Relaxed structures from a DFT study of the aqueous cleavage of the Hf-O bond of Hf(OH)3-OTi(OH)3 (a cluster model of doped or mixed HfO2) by H3PO4; 3 further explicit waters

They can include metastable forms and fragments. Learned potentials proposed many of the starting structures.

An intermediate (15 H, 1 Hf, 14 O, 1 P and 1 Ti atoms, singlet), relaxed in B3LYP-D4 in a continuum of water:
32
pbc="F F F"
O -2.896 0.409 -0.76
Ti -1.6 1.805 -1.006
O -1.061 1.006 -2.652
O -2.223 3.445 -1.544
O -0.008 1.715 -0.259
Hf 0.979 0.478 1.063
O 2.332 -0.054 -0.749
O 2.023 -1.213 2.093
O -0.377 0.886 2.517
O 0.208 -1.222 -2.211
P -0.414 -1.999 -0.962
O 0.099 -3.399 -0.947
O -1.979 -1.969 -1.147
O -0.075 -1.182 0.291
O -2.197 2.357 1.136
O 2.478 1.658 1.618
O 2 -3.606 1.009
H -3.435 0.42 0.045
H -0.277 -0.351 -2.436
H -1.814 4.295 -1.315
H 1.817 -0.419 -1.501
H 2.037 -2.137 1.684
H -0.143 1.217 3.396
H 2.885 0.657 -1.109
H 2.883 -1.061 2.513
H -2.39 -1.039 -0.999
H -1.626 1.831 1.761
H -3.113 2.248 1.432
H 3.436 1.716 1.531
H -1.729 0.903 -3.348
H 1.335 -3.586 0.272
H 2.846 -3.811 0.582

An intermediate (15 H, 1 Hf, 14 O, 1 P and 1 Ti atoms, singlet), relaxed in B3LYP-D4 in a continuum of water:
32
pbc="F F F"
O 0.156 1.229 -2.725
Ti -0.742 -0.68 -2.577
O -0.614 -1.143 -4.144
O -2.421 0.128 -2.242
O 0.879 -1.087 -1.459
Hf 1.017 -1.042 0.676
O -0.184 -2.697 0.662
O 2.828 -1.86 0.764
O 2.121 0.934 0.379
O 0.087 2.422 -0.408
P -0.956 1.805 0.535
O -2.378 1.788 -0.191
O -1.138 2.531 1.841
O -0.568 0.307 0.743
O -0.154 1.25 3.947
O -1.436 -2.456 -1.641
O 1.033 -0.751 2.849
H -0.244 1.813 -3.389
H -2.425 1.184 -0.996
H -3.017 0.365 -2.969
H -0.736 -2.937 1.42
H 1.703 -1.246 -1.945
H 2.935 0.936 -0.147
H 0.143 1.742 -1.846
H 0.579 0.041 3.313
H 3.742 -1.577 0.882
H 0.477 1.843 4.384
H -1.044 -2.637 -0.726
H 1.506 1.633 0.003
H -2.398 -2.561 -1.569
H 1.774 -1.05 3.397
H -0.525 1.775 3.178

The products' complex (15 H, 1 Hf, 14 O, 1 P and 1 Ti atoms, singlet), relaxed in B3LYP-D4 in a continuum of water:
32
pbc="F F F"
O 0.849 -1.389 -2.866
Ti 2.407 -0.923 -1.898
O 2.613 0.953 -1.896
O 3.889 -1.748 -2.612
O 2.105 -1.363 -0.28
Hf -1.935 -0.218 0.107
O -3.182 1.235 -0.44
O -3.272 -1.693 0.132
O -0.399 -1.849 0.3
O 1.738 2.398 0.047
P 0.97 1.59 1.164
O 1.905 0.396 1.616
O 0.716 2.491 2.326
O -0.288 0.988 0.522
O -1.48 1.9 3.717
O -1.366 -0.396 -2.007
O -2.242 -0.101 2.278
H 2.076 1.848 -0.743
H 2.901 1.425 -2.693
H 4.456 -2.379 -2.142
H -2.968 2.13 -0.738
H -3.343 -2.557 0.557
H 0.572 -1.702 0.071
H -0.632 -2.747 0.019
H -0.499 -0.801 -2.359
H 2.039 -0.312 0.9
H -1.216 1.629 4.609
H 0.887 -1.413 -3.835
H -1.672 0.266 -2.646
H -0.634 2.162 3.257
H -3.04 -0.497 2.664
H -1.952 0.677 2.87
